First-principles data

According to r²SCAN+rVV10, As2CrFr2 [Ibam] has an electric field gradient (EFG) V_zz at francium nuclei of -13.4 ×10²¹ V/m², a francium electric field gradient (EFG) asymmetry parameter of 0.09, an electric field gradient (EFG) V_zz at chromium nuclei of -3.63 ×10²¹ V/m², a chromium electric field gradient (EFG) asymmetry parameter of 0.09, a magnitude of the Cr quadrupole coupling constant of 13.2 MHz and a Cr NQR frequency ν_NQR (highest line) of 6.59 MHz. At the r²SCAN+rVV10 level, Se5Si2Sr2 [P2_1/c] shows a K_0 of 38 GPa. According to r2SCAN meta-GGA, Sc3ZrGa12 [P4/mmm] has an occupation n_4p per Ga atom of 2.0 and a gallium 4p band centre (filled states only, Fermi level at zero) of -3.96 eV. At the r2SCAN meta-GGA level, O6RbSbTe [P312] shows an electron effective mass in the ab plane of 0.44 m₀ and an effective electron mass in the c direction of 0.97 m₀. At the HSE06 hybrid DFT level, NiAs-type CoS shows a calculated bandgap of 0.00 eV. At the r2SCAN meta-GGA level, Ca2PdZn4Ga3 [P-4m2] shows a formation energy of -0.43 eV/atom. According to r2SCAN meta-GGA, H5NaO8P2 [P2_1/c] has an energy above the convex hull of 0.0 meV atom⁻¹, a cohesive energy of 4.42 eV/atom and a crystal density of 2.11 g/cm^3. According to r2SCAN meta-GGA, CuSnY2 [Amm2] has a formation energy of -0.55 eV/atom. At the HSE06 hybrid DFT level, K2Pu2TiS6 [C2/m] shows a calculated direct gap E_g^dir of 1.40 eV. At the r2SCAN meta-GGA level, Al5PdPtSr [Imm2] shows a d_NN(Pd–Al) of 2.38 Å, a d_NN(Pt–Al) of 2.40 Å and a d_NN(Sr–Pt) of 3.34 Å. According to r²SCAN+rVV10, CsLiBeCl4 [P21/m] has an E(VB) − E(VB−1) of 0.59 eV. At the r2SCAN meta-GGA level, AgAl2Ti [P4/mmm] shows a wavelength of the reflectance dip of 420 nm and a reflectivity at the dip wavelength of 49 %. According to r2SCAN meta-GGA, F2Ga2GeO4 [Pnma] has an average QTAIM atomic volume of Ga of 6.6 Å3, an average QTAIM atomic volume of Ge of 7.8 Å3, an average QTAIM atomic volume of O of 13.0 Å3 and an average QTAIM atomic volume of F of 12.6 Å3. At the r2SCAN meta-GGA level, Ba3Ga5 [P6_3/mmc] shows a wavelength of the reflectance dip of 740 nm and a reflectivity at the dip wavelength of 48 %. At the r²SCAN+rVV10 level, BaCuNiSr [R3m] shows a K_0 of 24 GPa. According to r2SCAN meta-GGA, Sc6RhIn3 [P21/m] has a d_NN(Sc–Rh) of 2.68 Å, a d_NN(Sc–In) of 2.95 Å and a minimum Sc–Sc interatomic distance of 3.08 Å.